Computed values

crystal & case & theory & remark & transition level below conduction band (0/-1) [eV] \\
\hline
interstitial O2 molecule in InGaZnO4 (amorphous, 270 K/ps cooling) & void-adjacent site where it sits as triplet O2 in charge state 0, one O not bonded to any metal, the other bonded to In at 2.59 Å & r²SCAN & a learned potential made the glass; not checked against measurements, and a related check on crystals missed; one site in one model & 0.83 \\